Simulation summary

We ran PBEsol on Y at the Zr position (site 1 of 2) in HfZr<sub>3</sub>O<sub>8</sub> (Pmm2) (1 in 6) and found that its lattice constant a is 3.612 Å, its length of lattice vector b is 7.244 Å, its c-axis length is 5.159 Å, its ⟨d<sub>NN</sub>⟩ (dopant site, 4-fold coordination) is 2.239 Å and its relative change in volume per atom is 2.091 %.

We ran PBE+D3 on the (001) surface of strontianite (SrCO3) (Pnma) (12.8 Å film) and found that its VBM depth below vacuum is 4.1 eV.

When Te3Se5 (Pm-3m) is calculated with WC, the bulk modulus K is 71 GPa.

When W<sub>2</sub>MoSi<sub>6</sub> (C222) is calculated with MACE-MPA-0 (machine-learned potential) (remark: without LO-TO splitting), the highest phonon wavenumber at q = 0 (without LO–TO splitting) is 430 cm-1.

We ran PBEsol on Cs2LiGaH4F2 (C2/m) (remark: doubtful) and found that its hole conductivity effective mass (directional harmonic mean) is 0.909 m0.

When an Al<sub>2</sub>PAs(11-20) slab (R3m) (17.8 Å film) is calculated with revPBE (remark: doubtful: it includes the strain energy of another functional's geometry), the γ<sub>surf</sub> is 0.7 J/m².

When the (100) surface of InGaAlN3 (P21) (9.8 Å film) is calculated with r2SCAN+D3(BJ) (remark: doubtful: it includes the strain energy of another functional's geometry), the γ<sub>surf</sub> is 2.3 J/m².

We ran HSE06@PBE on an atomically thin sheet of Bi<sub>4</sub>SSe<sub>5</sub> (C2/m) (2 layers) and found that its electron affinity (EA) is 4.9 eV.

When a ZrTiSi<sub>2</sub>(100) slab (Pmn2<sub>1</sub>) (5.6 Å film) is calculated with PBEsol (remark: doubtful: it includes the strain energy of another functional's geometry), the γ<sub>surf</sub> is 2.1 J/m².

We ran PBE on Ta<sub>3</sub>B<sub>2</sub> (P4/mbm) and found that its density of states N(E) averaged over approximately E<sub>F</sub> ± 0.4 eV is 0.285 states/eV per atom.

When P substituting for S in NbWS2Se2 (P-6m2) (1 in 8) is calculated with PET-OMat-S (machine-learned potential) (remark: doubtful: it includes the strain energy of another functional's geometry), the substitution energy E<sub>sub</sub> is 1.2 eV.

We ran PBE on a Mg<sub>2</sub>Zn(10-10) slab (P-62m) (4.6 Å film) and found that its mean nearest-neighbour distance is 2.812 Å, its film thickness measured between the outermost atomic centers is 3.342 Å and its minimum atomic pair distance r<sub>min</sub> is 2.634 Å.

We ran PBE on CaCo<sub>2</sub>P<sub>2</sub> (I4/mmm) and found that its volume is 14 Å^3/atom.

We ran PBE on a fcc Ca(110) slab (Fm-3m) (11.7 Å film) and found that its mean nearest-neighbour distance is 3.852 Å, its film thickness measured between the outermost atomic centers is 9.650 Å and its minimum atomic pair distance r<sub>min</sub> is 3.834 Å.

When Cu at the Ni position (site 2 of 2) in MgNi<sub>4</sub>S<sub>8</sub> (R-3m) (1 in 8) is calculated with PBE, the density of states N(E) averaged over approximately E<sub>F</sub> ± 0.4 eV is 0.499 states/eV per atom.

We ran HSE06 on Sb at the Se position in a sheet of GeSe (1 in 18) and found that its theoretical largest eigenvalue gap in the neighborhood of the Fermi level is 1.038 eV, its theoretical highest occupied to lowest unoccupied eigenvalue gap is 0.000 eV, its total magnetization of the cell is 1 μB and its largest atomic spin magnetic moment is 0.094 μB.

When Na<sub>2</sub>Cd<sub>3</sub>Se<sub>2</sub>S<sub>2</sub> (Cmm2) is calculated with PET-OMAD-S (machine-learned potential), the bulk modulus K is 37 GPa.

We ran revPBE on As at the S position (site 2 of 3) in SrCa<sub>4</sub>S<sub>5</sub> (R-3m) (1 in 15) and found that its total magnetization of the cell is 1 μB and its largest atomic spin magnetic moment is 0.604 μB.

When a neutral vacant O site in a sheet of NbO<sub>2</sub> (under +1% of biaxial strain in its plane, 36-atom cell) is calculated with PBE, the vertical distance between the top and bottom atoms is 2.796 Å, the average nearest-neighbor outward relaxation at the defect site is -0.134 Å and the maximum change in position of a host atom is 1.092 Å.

When Al at the Zn position (site 2 of 3) in MgCd<sub>2</sub>Zn<sub>3</sub>O<sub>6</sub> (P3m1) (1 in 9) is calculated with PBE, the substitution energy E<sub>sub</sub> is -3.6 eV.

We ran PBEsol on a neutral P vacancy (site 3 of 3) in Ga5P3AsSb (Cm) (30-atom cell, from the pure elements) and found that its defect formation energy is 3.0 eV.

When a L12 LaPd<sub>3</sub>(111) slab (9.8 Å film) is calculated with SevenNet-0 (machine-learned potential), the γ<sub>surf</sub> is 0.9 J/m².

We ran RPBE on a neutral vacant Mn site in Rb<sub>2</sub>MnTe<sub>2</sub> (C2/c) (30-atom cell, from the pure elements) (remark: doubtful: it includes the strain energy of another functional's geometry) and found that its defect formation energy is 1.4 eV.

When the (10-10) surface of Zr3CN2 (P-3m1) (11.3 Å film) is calculated with PBE (remark: doubtful: it includes the strain energy of another functional's geometry), the γ<sub>surf</sub> is 2.7 J/m².